First-principles data

[HSE06 on r²SCAN geometries] amorphous InGaZnO4 (cooled at 3 K/ps), Ga atom (bonded to 5 O; to 4 O without the defect; 2.34 Å from the defect) at interstitial H (charge +1; as a hydroxyl; nearest metals Ga at 2.3 Å, Ga at 2.6 Å, In at 2.8 Å, Zn at 2.9 Å and In at 3.0 Å) (remark: such values missed their lab check; a learned potential made the glass; includes a lasting rearrangement of the glass): ⁷¹Ga quadrupolar coupling constant C_Q = -19.2 MHz
[HSE] sapphire (Al₂O₃), Zn_Al–Mg_Al complex, charge 0, spin 1, about C1 symmetry, nucleus: Al with 6 O at 1.83 to 2.01 Å, 1.84 Å from the atom with the most spin: ²⁷Al nuclear quadrupole coupling constant (NQCC) = 2.78 MHz, asymmetry of the EFG tensor = 0.74, local spin population from Voronoi analysis = -0.007 electrons, PAW-sphere s spin population of the atom = -0.003 electrons, l = 1 component of the spin population in the atom's PAW sphere = -0.005 electrons, atomic d spin population ρ_d (PAW sphere) = -0.001 electrons
[r²SCAN+rVV10] Si(100)-(2×1):H with one H bonded to each Si of every dimer, band of the skeletal bend at Mo bonded to three N and Si (mixed with the skeletal bend at C bonded to three C and N; the higher in wavenumber of 2 such; 2 modes per cell) at the reacting site after the step Si-H* + Mo(NtBu)2(NMe2)2 → Si-Mo(NtBu)2(NMe2)* + HNMe2, cell covering 1.2 square nanometres (remark: not checked against measurements; the product may have lower forms): IR band intensity per simulation cell (electric field along the surface normal) = 0.4 km/mol
[r²SCAN] amorphous oxide of In and Zn in the atomic ratio 1:1, O atom (bonded to 3 In and 1 Zn; 3.03 Å from the defect) at an O vacancy (charge +2; the missing O was bonded to 3 In and 1 Zn; nearest metals Zn at 1.8 Å, In at 2.5 Å, In at 2.7 Å, In at 2.7 Å and Zn at 3.0 Å) (remark: such values missed their lab check; a learned potential made the glass; includes a lasting rearrangement of the glass; the sign means little, as η is near 1): ¹⁷O quadrupolar coupling constant C_Q = -1.36 MHz, asymmetry η_Q of the quadrupole coupling tensor = 0.93
[HSE] bixbyite In₂O₃ (Ia3̄, no. 206), N_O–Mo_In complex, charge +1, spin 1/2, on the In site with 6 O at a mean 2.19 Å, about C1 symmetry, nucleus: N with 1 Mo at 1.76 Å and 3 In at 2.25 to 2.46 Å, part of the defect, 1.76 Å from the atom with the most spin: l = 1 component of the spin population in the atom's PAW sphere = -0.060 electrons
[r²SCAN on HSE06 geometries] monoclinic HfO₂ (P2₁/c, no. 14), Cuᵢ–Zr_Hf complex, charge +2, spin 1/2, about C1 symmetry, nucleus: O with 1 Cu at 1.91 Å and 3 Hf at 2.15 to 2.21 Å, 1.91 Å from the atom with the most spin: electric quadrupole interaction constant eQV_zz/h of O-17 = -3.50 MHz, local spin population from Voronoi analysis = 0.104 electrons
[GGA-PBEsol] α-cristobalite SiO2(101) with 4.9 single silanols per nm², band of the antisymmetric C-H stretch of CH3 bonded to C (6 modes per cell) at the reacting site after the step O-HfCl3* + tBuOH → O-HfCl2(OtBu)* + HCl (earlier: HfCl4 binds at O-H and loses Cl as HCl), 1.6 nm² cell (remark: not checked against measurements; the product may have lower forms): IR band intensity per simulation cell (electric field along the surface normal) = 35 km/mol
[HSE06//r²SCAN+rVV10] rearranged form of fluorinated wurtzite ZnO(10-10), with F, after adsorbing 6.0 HF per nm², reaction HF(g) → HF(surface, split or whole), 1.34 nm² cell (remark: not checked against measurements; a rebuilt layer, which a real surface needn't reach): coverage-averaged reaction energy, 0 → this coverage = -0.82 eV, interval-averaged reaction energy (coverage from 4.5/nm² to the current coverage) = -1.28 eV
[r²SCAN+rVV10] wurtzite CdSe (P63mc), vanadium (V, which isn't a vacancy) on Cd's site: vanadium Bader net charge at a total defect charge of +1 = 1.43 e, vanadium Bader net charge at a total defect charge of 0 = 1.26 e
[ωB97M-V/SMD//B3LYP-D4] second intermediate in the aqueous cleavage of the Ge-O bond of Ge(GeH3)2(OH)-OGeH3 (a cluster model of germanium's native oxide) by H3PO4, 3 further explicit waters, etchant at 1 mol/L, associative path; at this point: adduct: WBI of the Ge–O bond to the leaving group = 0.45, intrinsic atomic orbital (IAO) charge on the Ge center = 0.84 e, IAO charge q(O) of the leaving atom = -0.77 e
[ωB97M-V/SMD//B3LYP-D4] HF₂⁻-induced Si–Si cleavage of Si(SiH₃)(OH)₂-SiH₃ in water (cluster model for Si), 4 extra explicit H2O, [etchant] = 1 M, associative pathway (remark: this method missed its lab check): free energy of activation ΔG_act (25 °C, max. rise from reactants or any prior minimum) = 48.1 kJ/mol, log10 of the Eyring rate constant per bond (s⁻¹) at 25 °C and 1 M etchant = 4.4, Eyring log(k_2/M⁻¹ s⁻¹) per bond at 25 °C and infinite dilution = 4.4
[DD-PBE0 on HSE06 geometries] diamond (C), V_C–Al_C complex, charge 0, spin 1/2, about Cs symmetry, nucleus: C with 4 C at 1.53 to 1.54 Å, 2.45 Å from the atom with the most spin, mean of 4 alike: carbon-13 contact hyperfine coupling = 10.8 MHz, b(¹³C) (where A∥ = a + 2b) = 2.73 MHz, local spin population from Voronoi analysis = 0.019 electrons
[HISS] zinc-blende GaP (F-43m), Co on Ga's site, net spin 2 μB at charge 0 and 3 μB at charge -1 (remark: depends on the cell's size; from an extrapolated curve; such values missed their lab check): Franck–Condon relaxation energy in charge state 0 after a vertical transition from charge state -1 = 0.06 eV, S_HR in charge state 0, from the geometry of charge state -1 = 2.1
[r²SCAN] SiC (F-43m), Mg on Si's site at the perfect screw dislocation, Burgers vector 1/2⟨110⟩, line along ⟨110⟩, core structure: glide set, reconstructed with a double period, one defect per 12.3 Å of line (remark: not checked against measurements): Fermi level above the bulk VBM at which the defect at the core changes between charge states 0 and -1 = 0.90 eV, Fermi level above the bulk VBM at which the defect at the core changes between charge states -1 and -2 = 1.58 eV, bulk defect level (+1/0) above E_v = 0.21 eV, bulk defect level (0/-1) above E_v = 0.53 eV, bulk defect level (-1/-2) above E_v = 1.00 eV
[PBEsol on r²SCAN geometries] Sb at an Ti site in a-Ru₅₀Ti₅₀, mean of the per-site values (remark: not checked against measurements; a learned potential made the glass; only 1 site gave a value): energy of substitution with Sb and Ti chemical potentials taken from the bulk elements = 0.50 eV
[r²SCAN+rVV10] amorphous Si3N4 with 4.3 NH2 and 4.3 NH per nm², etch step (*N)2(*NH)SiF + HF(g) → (*N)2SiF2 + *NH2 (HF breaking the Si-N back bond (to *NH)), at the Si that starts bonded to F at 1.61, N at 1.70, N at 1.78 and N at 1.82 Å, whose 1.70 Å bond breaks, 1.16 nm² cell (remark: not checked against measurements; a proton is already shared or passed in the adsorbed state; one patch of a glass that a learned potential made; one site of one small amorphous model; the surface is metastable, as it has a lower form): adsorption energy of the pre-reaction complex (negative if exothermic) = -0.78 eV
[HISS] rutile TiO2 (P42/mnm), Mn on Ti's site, net spin 4 μB at charge -1 and 5 μB at charge -2 (remark: depends on the cell's size; such values missed their lab check): Franck–Condon relaxation energy in charge state -1 after a vertical transition from charge state -2 = 1.48 eV, S_HR in charge state -1, from the geometry of charge state -2 = 27, ħΩ (charge -1, -1/-2 configuration coordinate) = 51 meV, Franck–Condon relaxation energy in charge state -2 after a vertical transition from charge state -1 = 1.48 eV, S_HR in charge state -2, from the geometry of charge state -1 = 29, ħΩ (charge -2, -1/-2 configuration coordinate) = 46 meV
[HSE06 on r²SCAN geometries] amorphous In-Zn oxide (In:Zn = 1:2), Zn atom (bonded to 4 O at 1.94 to 2.03 Å), defect-free, quenched sample 6 (remark: such values missed their lab check; a learned potential made the glass): ⁶⁷Zn quadrupole coupling C_Q (eQV_zz/h) = 16.2 MHz
[r²SCAN] ZnSe, Li_Zn–Al_Zn complex, charge 0, Cs symmetry, local vibrational mode: the 6th highest of 6: kinetic energy distribution (KED) fraction for the Al atom in the defect = 0.82, fraction of the mode's kinetic energy on a Se atom 2.42 Å from the defect's Al atom (larger fraction of 2 such atoms) = 0.07, squared amplitude of the normalised mass-weighted eigenvector on a Se atom 2.42 Å from the defect Al, smaller of 2 such values = 0.07, angular deviation from ⟨110⟩ of the motion of the aluminum atom in the defect = 0 deg
[rev-vdW-DF2] F adsorbed on Si-terminated IrSi(011), cell axes with b < a < c, 1.3 F/nm², most stable site: wavenumber ν̃ of the lowest of three localised fluorine vibrations in a static lattice = 111 cm⁻¹, median of the three fluorine vibration frequencies in the rigid-lattice approximation = 130 cm⁻¹, highest of three vibrational eigenfrequencies with only the F atom free to move = 620 cm⁻¹
[rev-vdW-DF2] H2O adsorbed on Ir(100) (remark: this method missed its lab check on binding energies): harmonic Gibbs free energy of adsorption at 10 Pa and 200 °C = 0.49 eV, harmonic Gibbs free energy of adsorption at 10 Pa and 300 °C = 0.69 eV, harmonic Gibbs free energy of adsorption at 10 Pa and 400 °C = 0.90 eV
[rev-vdW-DF2] O₂* splitting into 2 O* on Ru(0001) precovered with 1.3 hfac per nm², 1.59 nm² cell, hfac: hexafluoroacetylacetonate (remark: this method missed its lab check on clean surfaces' barriers; an adsorbed state may be short-lived; it may split as it lands; no saddle was found on the path): E_max(proposed path) − E(adsorbed reactant) = 0.00 eV
[HSE06 on r²SCAN geometries] amorphous oxide of In and Ga in the atomic ratio 2:1, O atom (bonded to 3 In and 1 Ga; 3.21 Å from the defect) at an O vacancy (charge 0; the missing O was bonded to 2 In and 1 Ga; nearest metals Ga at 1.5 Å, In at 1.9 Å, In at 2.4 Å, In at 3.2 Å and Ga at 3.3 Å) (remark: such values missed their lab check; a learned potential made the glass): ¹⁷O quadrupolar coupling constant C_Q = -1.65 MHz
[DD-r²SCAN] AlN, Oᵢ, total magnetic moment 1 μB for q = +1 and 0 μB for q = 0 (remark: the same atoms are lower as another defect): ΔQ in the one-dimensional configuration coordinate diagram (+1/0) = 2.72 amu^½ Å, peak atomic displacement for the +1/0 charge-state pair = 0.40 Å